According to PBEsol ΔSCF on r²SCAN+rVV10 geometries, a Hf atom (in Cl3Hf; bonded to 3 Cl, and to 2 O of the surface) of the adsorbed product of the step O-H* + HfCl4 → O-HfCl3* + HCl on amorphous HfO2 with 6.7 OH per nm² (coverage 0.84 per nm²) (remark: its lab check passed, but had no case like this; one small patch, and a learned potential made the glass; the product may have lower forms; less sure for a transition metal in a compound) has a hafnium 4f7/2 core-electron binding energy shift (ΔCEBE) from the same level in the substrate of 0.64 eV.